According to r²SCAN with semicore states, an O atom (bonded to 2 In and 1 Ga at 1.89 to 2.22 Å) in InGaZnO$_4$ quenched into the amorphous state at 270 K ps⁻¹ (quenched, defect-free, sample ID 6) (remark: such values missed their lab check; a learned potential made the glass; the sign means little, as η is near 1) has a ¹⁷O quadrupolar coupling constant C_Q of 4.38 MHz.